{"compound": "Mn2 Ta3 Ti4 V1", "space_group": "Amm2", "method": "r2SCAN", "density of states within about 0.4 eV of the Fermi level [states/eV per atom]": 1.121, "highest zone-centre vibration of the computed cell [cm⁻¹]": 309.4}